{"formula": "SrIr2In2", "sg": "P4/nmm", "xc": "HSEsol", "DOS within ~0.2 eV of E_F [states/eV per atom]": 0.335}
{"formula": "PbTe3", "sg": "P4/nmm", "case": "(100) surface, 8.9 Å film", "xc": "HSE12", "remark": "doubtful", "DOS within ~0.2 eV of E_F [states/eV per atom]": 0.261}
{"formula": "Zr8Au", "sg": "I4/mmm", "xc": "HISS", "DOS within ~0.2 eV of E_F [states/eV per atom]": 0.873}
{"formula": "YCuPb", "case": "(10-10) slab, thickness ~8 Å, Ni replacing the outermost Cu atoms", "xc": "DFT-r2SCAN", "DOS within ~0.2 eV of E_F [states/eV per atom]": 0.682}
{"formula": "ScPt5Zn4", "sg": "P4/mmm", "xc": "DFT-r2SCAN", "DOS within ~0.2 eV of E_F [states/eV per atom]": 0.296}
{"formula": "Nb5V", "sg": "C2/m", "case": "(1 0 0) facet, 9.7 Å slab", "xc": "DFT-r2SCAN", "DOS within ~0.2 eV of E_F [states/eV per atom]": 1.063}
{"formula": "Au2Al", "case": "(110) slab, thickness ~10 Å, Cu replacing the outermost Au atoms", "xc": "DFT-PBEsol", "DOS within ~0.2 eV of E_F [states/eV per atom]": 0.270}
{"formula": "RhSn4", "sg": "I4_1/acd", "case": "(1 1 0) facet, 8.9 Å slab", "xc": "HSE03", "DOS within ~0.2 eV of E_F [states/eV per atom]": 0.324}
{"formula": "Ru4Rh5", "sg": "I4/mmm", "xc": "optB88-vdW", "DOS within ~0.2 eV of E_F [states/eV per atom]": 0.942}
{"formula": "AuCu5Sn6", "sg": "R-3", "case": "(11-20) surface, 7.2 Å film", "xc": "DFT-PBEsol", "remark": "doubtful", "DOS within ~0.2 eV of E_F [states/eV per atom]": 0.591}
{"formula": "BaPd2Ag4", "sg": "I4/mmm", "case": "(1 0 0) facet, 10.5 Å slab", "xc": "DFT-HSE06", "DOS within ~0.2 eV of E_F [states/eV per atom]": 0.238}
{"formula": "RhAuIn4", "sg": "P4/mmm", "xc": "DFT-r2SCAN", "DOS within ~0.2 eV of E_F [states/eV per atom]": 0.428}